Compound, Space group, Case, Functional, Calculated VBM–CBM gap [eV]
CuS, P42/mmc, +1.5% uniaxial strain along [110], PW91, 0.00
PbSi₂C₃, "P3m1, no. 156", -, PBE, 0.47